First-principles data

Task: estimate the optB88-vdW//rev-vdW-DF2 result for atomic carbon adsorbed on rhodium (111) with CH3C preadsorbed at 5.0 per nm² (1.01 nm² cell) (remark: the same calculation in rev-vdW-DF2 missed its lab check on clean surfaces).
Answer: formation energy referenced to gas-phase CH4 and H2 1.61 eV and change in adsorption energy relative to the clean surface (positive = weaker binding) 0.14 eV

Task: estimate the r²SCAN+rVV10 on rev-vdW-DF2 geometries result for an ordered monolayer of the thiol C18H38S (R-SH → RS* + H*, R = octadecyl, H* on a surface anion) on bare rutile SnO2(110) (4.66 molecules per nm², 2 per cell) (remark: this kind of calculation missed its lab check; sensitive to the slab's thickness; such changes were mostly too negative; the slab's gap closes, so charge may pass between its sides).
Answer: change in work function after coating, taken as the vacuum-level step with band bending neglected -2.40 eV

Q: What does PBEsol give for vacancy-mediated Si diffusion on the Co sublattice in hcp cobalt metal in P6_3/mmc, #194 (path: the lowest for long-range travel within one plane) (remark: a rival form or path lies close; the same calculation in RPBE missed its lab check)?
A: The lowest principal value of the migration dipole tensor, P_saddle − ⟨P_ground⟩ with the ground state averaged over its orientations (positive when it dilates the lattice) is -0.8 eV, the second-largest eigenvalue of the migration dipole tensor P_sad − ⟨P_gs⟩, ground state averaged over its orientations, positive sign for dilation is 1.2 eV and the ΔP_max, largest principal elastic dipole of the transition state after subtracting the orientation-averaged ground-state dipole (positive for dilatation of the crystal) is 5.6 eV.

Q: What does PBEsol + Boltzmann transport with a constant mean free path give for CuBa in P6_3/mmc, #194 (r2SCAN structure) (remark: the same calculation in r2SCAN missed its lab check; without dispersion, so weakly bound layers or chains may lie too far apart; a component's sign depends on the scattering that is assumed)?
A: The low-field Hall coefficient R_0 for H ∥ a at T = 295 K is -8.81 ×10⁻¹⁰ m³/C, the ordinary Hall coefficient R_0 in the low-field limit (T = 295 K, H ∥ c, negative for electrons) is -6.72 ×10⁻¹⁰ m³/C and the ordinary R_H at 295 K (low-field limit, directional average, negative if electron-like) is -8.11 ×10⁻¹⁰ m³/C.